Calculated properties

formula, symmetry, system, method, remark, result
rhombohedral Na2Ba6BiAsO12, "R-3, rhombohedral", -, MACE-MPA-0+D3(BJ) (machine-learned potential), without LO-TO splitting, highest phonon wavenumber at q = 0 (without LO–TO splitting) 572 cm^-1
SnGeSeTe, -, sheet, HSE06@PBE, -, calculated minimum direct band gap 1.107 eV
RbI, Pm-3m, on the lattice of CsI, GLLB-SC, -, mh* (harmonic average over directions) 1.249 m₀
Sr2HfTiO6, Amm2, +2.4% shear strain between [001] and [100], GGA-PBE, doubtful, electron band mass 2.89 m₀
orthorhombic ZrNb2TaSi8, "C222, orthorhombic", "+3.6% (001) biaxial strain, out-of-plane dimension fixed", GGA-PBE, -, "near-Fermi-level density of states (DOS, window half-width ≈ 0.4 eV) 0.347 states/eV per atom; strain energy 51.18 meV/atom; mean in-plane stress σ∥ (positive = tensile) 13.74 GPa"
monoclinic ordered PtS0.5Se1.5, "P2/m, monoclinic", -, PET-MAD-S 1.6 (machine-learned potential), doubtful: it includes the strain energy of another functional's geometry, heat of formation -0.43 eV per atom
monoclinic cesium dihydrogen phosphate, "P2_1/m, monoclinic", -, HSE06@PBE, -, calculated minimum direct band gap 7.304 eV
cubic SrTiO3, Pm-3m, -1% uniaxial strain along [001], vdW-DF, doubtful, mh* (harmonic average over directions) 1.225 m₀
A15 trimolybdenum silicide, -, shear strain of +4.5% between the [110] and [001] directions, GGA-PBEsol, doubtful, "near-Fermi-level density of states (DOS, window half-width ≈ 0.2 eV) 0.492 states/eV per atom"
orthorhombic Ta3As5, "Pmmm, orthorhombic", under 8 GPa, r²SCAN, -, distance from Ta to its farthest first-shell neighbor 2.801 angstrom; volumetric strain -4.726 %
trigonal MoSeTe, "P-3m1, trigonal", biaxially strained by -2.4% in the (0001) plane, PBE+D3(BJ), -, lowest ω_opt(Γ) (< 0 if imaginary) 31.69 cm^-1
hexagonal EuCo2Al9, "P6/mmm, hexagonal", +4.5% [1-100] uniaxial strain, r²SCAN, -, "near-Fermi-level density of states (DOS, window half-width ≈ 0.4 eV) 0.486 states/eV per atom; spin polarisation of the electronic states near the Fermi level 58.65 %; max. atomic spin moment ms 6.571 Bohr magnetons"
tetragonal In4AlPAs4, "I4mm, tetragonal", -, PET-OMAD-S (machine-learned potential), -, V/N 21.3 Å^3/atom
TiRuIrAl, P4mm, +1.2% biaxial strain in the (110) plane, r²SCAN, without LO-TO splitting, highest phonon wavenumber at q = 0 (without LO–TO splitting) 400 cm^-1
cubic HfOs, "Pm-3m, cubic", "+2% (111) biaxial strain, out-of-plane dimension fixed", PW91, -, "near-Fermi-level density of states (DOS, window half-width ≈ 0.2 eV) 0.141 states/eV per atom; strain energy 21.20 meV/atom; mean in-plane stress σ∥ (positive = tensile) 9.406 GPa"
Li3Ga, Fm-3m, -1% uniaxial strain along [111], GGA-PBE, -, "near-Fermi-level density of states (DOS, window half-width ≈ 0.2 eV) 0.399 states/eV per atom; mean Fermi speed 8.089 10⁵ m/s; strain energy 0.295 meV/atom; uniaxial stress σ (positive in tension) -0.644 GPa"
Na2Li2SSe, R3m, -, GGA-PBEsol, -, modulus of rigidity (Hill average) 12.65 GPa; VRH-averaged elastic modulus E 33.50 GPa; elastic stiffness c11 46.97 GPa; elastic stiffness c12 23.06 GPa; elastic stiffness c13 24.95 GPa
monoclinic MnZnS2, "Cm, monoclinic", "+1.5% (010) biaxial strain, out-of-plane dimension fixed", GGA-PBEsol, -, net spin moment 0.00 μB/atom
rhombohedral Si2CGe, "R3m, rhombohedral", -, GGA-PBE, -, heat of formation 0.38 eV per atom
GaB3N2As2, Pmm2, at 4 GPa, rev-vdW-DF2, -, a 3.166 angstrom; lattice constant b 5.909 angstrom; cell parameter along the c axis 5.486 angstrom; density 4.531 g/cc; nearest-neighbor distance averaged over all atoms 1.628 angstrom; mean bond length between the Ga site and its 2 nearest neighbours 1.806 angstrom
trigonal Ca3SiS, "P3m1, trigonal", -, GGA-PBEsol, -, heat of formation -0.82 eV per atom
monoclinic SnWO5, "Cm, monoclinic", -, r²SCAN, -, electron band mass 1.70 m₀
orthorhombic CdZnSSe, "Pmm2, orthorhombic", -, GGA-PBE, -, mh* (harmonic average over directions) 0.261 m₀
tetragonal Au6InSn, "P4/mmm, tetragonal", -, LAK, -, heat of formation 0.00 eV per atom